Calculated properties

compound & space group & system & functional & remark & result \\
\hline
Ti$_{6}$AuAs$_{2}$ & #157 & neutral As-site vacancy, vs. pure elements, 27 atoms/cell & mBEEF & doubtful: it includes the strain energy of another functional's geometry & formation enthalpy 4.7 eV \\
ScInAl$_{2}$N$_{4}$ & #156 & neutral In-site vacancy, vs. pure elements, 32 atoms/cell & DFT (LDA) & doubtful: it includes the strain energy of another functional's geometry & formation enthalpy 6.5 eV \\
HfNbTi$_{2}$O$_{8}$ & #25 & neutral Ti-site vacancy (site 2 of 2), vs. pure elements, 24 atoms/cell & SCAN & doubtful: it includes the strain energy of another functional's geometry & formation enthalpy 10.1 eV \\
RbCuFCl$_{2}$ & #140 & S atom occupying a F lattice site, 1 of 6 replaced & DFT (r2SCAN) & - & density of electronic states g(E) within roughly 0.4 eV on either side of the Fermi level 0.310 states/eV per atom \\